Computed values

tetragonal mercury tin zinc telluride (HgSnZn₂Te₄) in I4̄, no. 82; BEEF-vdW (remark: doubtful: the gap is so narrow that the bands may be crossed or inverted); theoretical smallest valence-to-conduction band gap at the same k-point: 0.966 eV
scheelite-type lanthanum arsenate; DD-r²SCANH; theoretical smallest valence-to-conduction band gap at the same k-point: 7.656 eV
tetragonal Mg₃BN₃ (magnesium boron nitride) in P4/mmm, no. 123, under uniaxial strain of -2.4% in the [001] direction; hybrid DFT (HSE06); theoretical smallest valence-to-conduction band gap at the same k-point: 1.156 eV
CdI2-type silicon disulfide in P3̄m1, no. 164, +1.5% biaxial strain parallel to (0001); HSE06+D3; theoretical smallest valence-to-conduction band gap at the same k-point: 2.866 eV; E_strain: 6.328 meV atom⁻¹; mean in-plane stress σ∥ (positive = tensile): 3.612 GPa